Simulation summary

At the r2SCAN molecular dynamics level, a primary knock-on carbon atom in SiC (space group No. 186) (4H polytype, on one of the polytype's inequivalent sites, bonded to 4 Si, 192-atom cell at 0 K, kicked along [-1 0.52 0.48 0.73], 45° from pointing at a bonded neighbour, on a line that passes 0.9 Å from the Si atom 4.3 Å ahead, one trajectory after a recoil of 27.1 eV) shows a potential energy over the perfect crystal's (at 2.16 fs) of 2.30 eV, a potential energy over the perfect crystal's (at 3.24 fs) of 4.74 eV, a potential energy over the perfect crystal's (at 4.94 fs) of 8.16 eV, a potential energy over the perfect crystal's (at 7.43 fs) of 9.40 eV, a potential energy over the perfect crystal's (at 10.85 fs) of 12.06 eV and a potential energy over the perfect crystal's (at 16.37 fs) of 16.56 eV.
At the r2SCAN meta-GGA level, the (Zr(Si)–As(Si)) defect complex in α-quartz SiO2 (space group No. 154) (net spin 0 μB at charge +1 and 1 μB at charge 0) (remark: one charge is never the lowest (negative U); such values missed their lab check) shows a relaxation energy (charge +1, from the geometry of charge 0) of 2.78 eV and a relaxation energy (charge 0, from the geometry of charge +1) of 2.51 eV.
According to r2SCAN+rVV10, one C atom on free-standing graphene with a six-atom hole (one ring) whose 6 rim atoms each carry one H (at the transition state for passing through) (remark: changing places with one of the sheet's atoms may be far easier) has a harmonic wavenumber of the guest with the sheet held still (highest mode) of 873 cm-1, a harmonic wavenumber of the guest with the sheet held still (2nd highest mode) of 711 cm-1 and a harmonic wavenumber of the guest with the sheet held still (3rd highest mode) of 364 cm-1.
According to LAK on r2SCAN geometries, an O atom (bonded to 2 In and 2 Ga; 4.00 Å from the defect) at interstitial H (charge -1; as H on metal; nearest metals Ga at 1.5 Å, In at 2.5 Å, Ga at 2.6 Å, Ga at 3.1 Å and In at 3.4 Å) in non-crystalline In-Ga oxide of metal composition In:Ga = 2:1 (remark: such values missed their lab check; a learned potential made the glass; usually not the lowest form at this charge; includes a lasting rearrangement of the glass) has a quadrupole coupling C_Q of ¹⁷O of 3.21 MHz.